Relaxed structures from a DFT study of SiMe3(NMe2) adsorbed on bare tetragonal SrTiO3(001), TiO2-ended

They can include metastable forms and reference structures, such as a clean host or a free molecule. Learned potentials proposed many of the starting structures, and made any amorphous part.

A slab (C5H15NO64SiSr16Ti24), relaxed in r2SCAN+rVV10 with the first 40 atoms held:
126
Lattice="11.0046 0 0 0 11.0046 0 0 0 29" pbc="T T F"
O 1.368 1.44 5.019
O 4.113 1.425 5.011
O 6.871 1.44 5.019
O 9.615 1.425 5.011
O 1.376 4.192 5.007
O 4.133 4.176 5
O 6.878 4.192 5.007
O 9.636 4.176 5
O 1.368 6.943 5.019
O 4.113 6.928 5.011
O 6.871 6.943 5.019
O 9.615 6.928 5.011
O 1.376 9.694 5.007
O 4.133 9.679 5
O 6.878 9.694 5.007
O 9.636 9.679 5
Ti 2.747 2.672 5.094
Ti 8.249 2.672 5.094
Ti 5.495 5.42 5.092
Ti 10.997 5.42 5.092
Ti 2.747 8.175 5.094
Ti 8.249 8.175 5.094
Ti 5.495 10.922 5.092
Ti 10.997 10.922 5.092
Sr -0.001 2.709 6.84
Sr 5.502 2.709 6.84
Sr 2.739 5.46 6.839
Sr 8.241 5.46 6.839
Sr -0.001 8.211 6.84
Sr 5.502 8.211 6.84
Sr 2.739 10.963 6.839
Sr 8.241 10.963 6.839
O 5.492 0.015 6.94
O 10.994 0.015 6.94
O 2.755 2.787 6.94
O 8.258 2.787 6.94
O 5.492 5.518 6.94
O 10.994 5.518 6.94
O 2.755 8.29 6.94
O 8.258 8.29 6.94
O 1.493 1.29 8.883
O 6.997 1.292 8.879
O 4.245 1.535 8.89
O 9.745 1.539 8.881
Ti 2.754 2.661 8.893
Ti 8.258 2.671 8.888
O 1.247 4.037 8.902
O 6.75 4.044 8.902
O 3.999 4.282 8.915
O 9.501 4.286 8.905
Ti 5.477 5.423 8.889
Ti 10.996 5.422 8.888
O 1.489 6.784 8.893
O 7.002 6.792 8.889
O 4.255 7.028 8.889
O 9.749 7.035 8.892
Ti 8.262 8.166 8.893
O 1.243 9.547 8.914
O 6.753 9.543 8.911
O 4.004 9.79 8.905
O 9.497 9.789 8.897
Ti 5.487 10.917 8.888
Ti 10.985 10.918 8.886
Ti 2.759 8.169 8.953
O 5.508 0.051 10.846
O 10.966 0.062 10.838
Sr 5.496 2.71 10.936
Sr 11.001 2.713 10.933
O 2.737 2.756 10.856
O 8.244 2.765 10.851
O 5.502 5.538 10.854
Sr 8.242 5.461 10.932
O 10.991 5.525 10.854
O 2.763 8.259 10.851
O 8.268 8.268 10.855
Sr 2.742 10.931 10.949
Sr 8.239 10.959 10.933
Sr 2.739 5.481 10.961
Sr 0.03 8.209 10.958
Sr 5.476 8.213 10.959
Ti 2.743 2.668 12.694
Ti 8.245 2.667 12.692
Ti 5.511 5.415 12.688
Ti 10.983 5.414 12.69
Ti 8.256 8.178 12.692
O 1.355 9.697 12.706
Ti 5.502 10.934 12.683
Ti 10.988 10.943 12.673
O 1.36 1.43 12.81
O 4.106 1.415 12.809
O 6.864 1.44 12.795
O 9.608 1.425 12.792
O 1.375 4.186 12.798
O 4.136 4.168 12.768
O 6.881 4.187 12.789
O 9.629 4.168 12.781
O 1.379 6.921 12.777
O 4.114 6.918 12.82
O 6.874 6.937 12.782
O 9.627 6.924 12.817
Ti 2.746 8.156 12.847
O 4.152 9.674 12.753
O 6.882 9.688 12.783
O 9.634 9.676 12.799
H 2.922 5.458 14.623
H 5.53 8.034 14.635
H 0.456 8.765 14.75
H 2.305 10.554 14.735
N 2.527 8.48 15.112
H 0.88 7.166 15.344
H 3.898 10.081 15.314
C 1.102 8.227 15.445
C 2.832 9.897 15.429
C 3.129 5.619 15.682
C 5.369 7.815 15.692
H 3.945 4.947 15.966
H 6.023 6.978 15.958
Si 3.599 7.379 16.069
H 2.251 5.313 16.258
H 5.696 8.674 16.283
H 0.885 8.549 16.47
H 2.532 10.132 16.456
C 3.289 7.683 17.892
H 2.263 7.46 18.191
H 3.519 8.707 18.195
H 3.943 7.023 18.47

A slab (C5H15NO64SiSr16Ti24), relaxed in r2SCAN+rVV10 with the first 40 atoms held:
126
Lattice="11.0046 0 0 0 11.0046 0 0 0 29" pbc="T T F"
O 1.368 1.44 5.019
O 4.113 1.425 5.011
O 6.871 1.44 5.019
O 9.615 1.425 5.011
O 1.376 4.192 5.007
O 4.133 4.176 5
O 6.878 4.192 5.007
O 9.636 4.176 5
O 1.368 6.943 5.019
O 4.113 6.928 5.011
O 6.871 6.943 5.019
O 9.615 6.928 5.011
O 1.376 9.694 5.007
O 4.133 9.679 5
O 6.878 9.694 5.007
O 9.636 9.679 5
Ti 2.747 2.672 5.094
Ti 8.249 2.672 5.094
Ti 5.495 5.42 5.092
Ti 10.997 5.42 5.092
Ti 2.747 8.175 5.094
Ti 8.249 8.175 5.094
Ti 5.495 10.922 5.092
Ti 10.997 10.922 5.092
Sr -0.001 2.709 6.84
Sr 5.502 2.709 6.84
Sr 2.739 5.46 6.839
Sr 8.241 5.46 6.839
Sr -0.001 8.211 6.84
Sr 5.502 8.211 6.84
Sr 2.739 10.963 6.839
Sr 8.241 10.963 6.839
O 5.492 0.015 6.94
O 10.994 0.015 6.94
O 2.755 2.787 6.94
O 8.258 2.787 6.94
O 5.492 5.518 6.94
O 10.994 5.518 6.94
O 2.755 8.29 6.94
O 8.258 8.29 6.94
O 1.496 1.292 8.879
O 7.004 1.291 8.882
O 4.243 1.532 8.907
O 9.753 1.532 8.894
Ti 2.745 2.671 8.887
Ti 8.251 2.668 8.888
O 1.249 4.046 8.895
O 6.754 4.04 8.9
O 4 4.284 8.897
O 9.505 4.285 8.904
Ti 5.477 5.418 8.892
Ti 10.977 5.431 8.886
O 1.495 6.795 8.886
O 6.998 6.785 8.889
O 4.245 7.031 8.901
O 9.749 7.034 8.886
Ti 2.754 8.181 8.888
Ti 8.237 8.178 8.887
O 1.252 9.543 8.894
O 6.765 9.53 8.89
O 3.998 9.776 8.914
O 9.511 9.785 8.923
Ti 10.984 10.925 8.893
Ti 5.482 10.927 8.952
O 5.539 0 10.847
O 2.735 2.782 10.844
O 8.268 2.767 10.847
O 8.263 8.248 10.849
O 0.042 0.032 10.855
Sr 10.979 2.732 10.934
O 0.002 5.531 10.851
Sr 2.718 5.486 10.927
O 5.497 5.504 10.856
Sr 8.216 5.475 10.935
Sr 10.977 8.237 10.929
O 2.746 8.257 10.856
Sr 5.483 2.7 10.956
Sr 5.479 8.256 10.958
Sr 2.75 10.985 10.96
Sr 8.198 10.976 10.961
O 4.158 1.363 12.714
Ti 8.187 2.744 12.686
Ti 2.665 2.764 12.681
Ti 5.427 5.488 12.693
Ti 10.924 5.494 12.69
Ti 2.664 8.23 12.692
Ti 8.188 8.228 12.686
Ti 10.939 10.997 12.691
O 1.427 1.396 12.819
O 6.938 1.387 12.77
O 9.675 1.365 12.795
O 1.426 4.148 12.778
O 4.184 4.108 12.812
O 6.932 4.127 12.798
O 9.688 4.123 12.777
O 1.411 6.889 12.791
O 4.166 6.867 12.803
O 6.918 6.877 12.772
O 9.666 6.872 12.805
O 1.446 9.641 12.814
O 4.195 9.615 12.775
O 6.944 9.62 12.798
O 9.697 9.625 12.755
Ti 5.412 10.991 12.844
H 5.655 8.232 14.613
H 8.268 10.858 14.593
H 3.204 0.489 14.796
H 5.022 2.297 14.772
N 5.284 0.223 15.124
H 6.63 1.845 15.32
H 3.658 9.887 15.349
C 5.569 1.642 15.451
C 3.867 10.949 15.47
C 8.143 10.596 15.645
C 5.92 8.373 15.662
H 6.758 7.705 15.885
H 8.812 9.757 15.859
Si 6.386 10.134 16.053
H 8.478 0.432 16.258
H 5.08 8.047 16.281
H 3.658 0.24 16.505
H 5.283 1.863 16.485
C 6.109 10.424 17.884
H 6.34 0.442 18.189
H 5.091 10.192 18.201
H 6.778 9.763 18.443

A slab (C5H15NO64SiSr16Ti24), relaxed in r2SCAN+rVV10 with the first 40 atoms held:
126
Lattice="11.0046 0 0 0 11.0046 0 0 0 29" pbc="T T F"
O 1.368 1.44 5.019
O 4.113 1.425 5.011
O 6.871 1.44 5.019
O 9.615 1.425 5.011
O 1.376 4.192 5.007
O 4.133 4.176 5
O 6.878 4.192 5.007
O 9.636 4.176 5
O 1.368 6.943 5.019
O 4.113 6.928 5.011
O 6.871 6.943 5.019
O 9.615 6.928 5.011
O 1.376 9.694 5.007
O 4.133 9.679 5
O 6.878 9.694 5.007
O 9.636 9.679 5
Ti 2.747 2.672 5.094
Ti 8.249 2.672 5.094
Ti 5.495 5.42 5.092
Ti 10.997 5.42 5.092
Ti 2.747 8.175 5.094
Ti 8.249 8.175 5.094
Ti 5.495 10.922 5.092
Ti 10.997 10.922 5.092
Sr -0.001 2.709 6.84
Sr 5.502 2.709 6.84
Sr 2.739 5.46 6.839
Sr 8.241 5.46 6.839
Sr -0.001 8.211 6.84
Sr 5.502 8.211 6.84
Sr 2.739 10.963 6.839
Sr 8.241 10.963 6.839
O 5.492 0.015 6.94
O 10.994 0.015 6.94
O 2.755 2.787 6.94
O 8.258 2.787 6.94
O 5.492 5.518 6.94
O 10.994 5.518 6.94
O 2.755 8.29 6.94
O 8.258 8.29 6.94
O 1.494 1.29 8.884
O 7 1.291 8.87
O 4.244 1.533 8.88
O 9.75 1.531 8.894
Ti 2.746 2.67 8.89
Ti 8.244 2.673 8.89
O 1.253 4.041 8.902
O 6.759 4.039 8.893
O 4.002 4.279 8.91
O 9.507 4.281 8.913
Ti 5.475 5.425 8.904
Ti 10.979 5.426 8.891
O 1.495 6.789 8.881
O 6.999 6.793 8.89
O 4.247 7.03 8.896
O 9.755 7.03 8.878
Ti 2.744 8.172 8.905
Ti 8.252 8.172 8.897
O 1.254 9.545 8.899
O 6.76 9.546 8.916
O 4.007 9.783 8.917
O 9.508 9.786 8.898
Ti 5.477 10.928 8.898
Ti 10.979 10.927 8.89
O 5.51 0.072 10.842
O 8.309 8.248 10.842
O 0.007 0.017 10.853
O 2.757 2.746 10.854
Sr 5.473 2.738 10.945
O 8.252 2.745 10.851
Sr 10.975 2.731 10.941
O 0.01 5.528 10.854
Sr 2.718 5.48 10.947
O 5.519 5.501 10.85
Sr 8.213 5.48 10.948
O 2.741 8.25 10.853
Sr 10.979 8.232 10.948
Sr 2.717 10.972 10.948
Sr 8.219 10.984 10.932
Sr 5.473 8.229 10.953
Ti 5.424 0.002 12.692
Ti 2.667 2.732 12.696
Ti 8.172 2.741 12.696
Ti 5.412 5.484 12.715
Ti 10.918 5.489 12.696
O 6.934 6.896 12.746
Ti 2.655 8.238 12.72
Ti 8.177 8.249 12.692
O 4.191 9.64 12.731
O 6.937 9.638 12.701
Ti 10.919 11.001 12.696
O 1.418 1.378 12.795
O 4.168 1.375 12.811
O 6.927 1.384 12.81
O 9.672 1.367 12.794
O 1.431 4.128 12.791
O 4.178 4.123 12.78
O 6.936 4.13 12.785
O 9.685 4.117 12.775
O 1.421 6.879 12.8
O 4.174 6.866 12.755
O 9.677 6.864 12.811
O 1.432 9.629 12.787
O 9.689 9.627 12.794
H 6.288 6.081 14.8
H 3.455 8.959 14.78
H 8.091 9.147 15.042
H 6.464 10.75 15.018
H 4.63 5.424 15.111
H 2.773 7.306 15.073
C 5.491 5.947 15.542
C 3.285 8.167 15.519
H 7.758 7.469 15.57
H 4.801 10.424 15.593
N 6.136 8.803 15.714
C 7.553 8.523 15.777
C 5.859 10.22 15.774
Si 4.956 7.628 16.197
H 5.9 5.294 16.316
H 2.621 8.58 16.28
H 6.123 10.68 16.74
H 8.009 8.764 16.751
C 4.799 7.49 18.061
H 4.048 6.745 18.34
H 5.745 7.189 18.518
H 4.5 8.442 18.507

A slab (C5H15NO64SiSr16Ti24), relaxed in r2SCAN+rVV10 with the first 40 atoms held:
126
Lattice="11.0046 0 0 0 11.0046 0 0 0 29" pbc="T T F"
O 1.368 1.44 5.019
O 4.113 1.425 5.011
O 6.871 1.44 5.019
O 9.615 1.425 5.011
O 1.376 4.192 5.007
O 4.133 4.176 5
O 6.878 4.192 5.007
O 9.636 4.176 5
O 1.368 6.943 5.019
O 4.113 6.928 5.011
O 6.871 6.943 5.019
O 9.615 6.928 5.011
O 1.376 9.694 5.007
O 4.133 9.679 5
O 6.878 9.694 5.007
O 9.636 9.679 5
Ti 2.747 2.672 5.094
Ti 8.249 2.672 5.094
Ti 5.495 5.42 5.092
Ti 10.997 5.42 5.092
Ti 2.747 8.175 5.094
Ti 8.249 8.175 5.094
Ti 5.495 10.922 5.092
Ti 10.997 10.922 5.092
Sr -0.001 2.709 6.84
Sr 5.502 2.709 6.84
Sr 2.739 5.46 6.839
Sr 8.241 5.46 6.839
Sr -0.001 8.211 6.84
Sr 5.502 8.211 6.84
Sr 2.739 10.963 6.839
Sr 8.241 10.963 6.839
O 5.492 0.015 6.94
O 10.994 0.015 6.94
O 2.755 2.787 6.94
O 8.258 2.787 6.94
O 5.492 5.518 6.94
O 10.994 5.518 6.94
O 2.755 8.29 6.94
O 8.258 8.29 6.94
O 1.481 1.272 8.787
O 6.991 6.807 8.81
O 6.99 1.302 8.87
O 4.254 1.49 8.894
O 9.734 1.512 8.912
Ti 8.245 2.68 8.885
O 1.266 4.059 8.91
O 6.78 4.062 8.903
O 9.524 4.261 8.919
Ti 5.474 5.447 8.88
Ti 10.971 5.439 8.883
O 1.477 6.798 8.875
O 4.231 7.008 8.868
O 9.735 7.009 8.896
Ti 2.724 8.187 8.879
Ti 8.221 8.198 8.876
O 1.285 9.538 8.906
O 6.794 9.562 8.897
O 4.037 9.752 8.946
Ti 0.005 10.969 8.94
Ti 5.452 10.971 8.882
Ti 2.703 2.675 8.992
O 4.041 4.254 8.994
O 9.549 9.757 9.004
O 2.631 2.605 10.833
O 8.23 2.749 10.85
O 5.613 5.656 10.83
O 2.757 8.204 10.845
O 5.554 0.025 10.859
O 0.159 0.132 10.872
Sr 5.446 2.731 10.898
O 0.003 5.542 10.864
Sr 2.693 5.468 10.925
Sr 8.233 5.477 10.888
O 8.168 8.162 10.852
Sr 10.978 8.234 10.886
Sr 5.446 8.29 10.878
Sr 8.2 11 10.91
Sr 2.728 0.019 10.967
Sr 0.01 2.747 10.994
O 4.176 4.152 12.515
Ti 5.483 5.585 12.648
O 9.638 9.595 12.632
Ti 5.415 0.023 12.698
O 9.683 1.355 12.733
Ti 8.15 2.761 12.68
Ti 10.913 5.519 12.704
Ti 2.671 8.243 12.673
Ti 8.133 8.224 12.676
O 1.426 9.638 12.724
O 4.163 1.37 12.76
O 6.931 1.371 12.839
O 1.433 4.117 12.773
O 6.897 4.12 12.762
O 9.674 4.122 12.794
O 1.415 6.887 12.828
O 4.17 6.864 12.798
O 9.667 6.879 12.816
O 4.173 9.63 12.765
O 6.93 9.606 12.804
Ti 10.837 10.916 12.776
O 6.915 6.848 12.886
Ti 2.846 2.961 13.049
O 1.439 1.396 13.476
H 4.551 3.216 15.028
C 3.477 3.434 15.038
H 10.497 8.737 15.037
N 10.866 10.814 14.987
Si 1.154 1.089 15.064
H 3.345 4.522 15.087
H 1.191 9.174 15.145
H 8.79 10.449 15.083
H 9.231 1.142 15.19
H 3.011 10.52 15.241
H 10.592 2.947 15.275
C 9.522 0.143 15.497
C 0.194 9.459 15.463
C 2.608 0.286 15.905
C 0.357 2.533 15.932
H 3.049 3.004 15.939
H 3.409 0.996 16.098
H 1.066 3.332 16.137
H 9.498 0.077 16.59
H 0.138 9.411 16.556
H 10.893 2.239 16.874
H 2.33 10.821 16.851
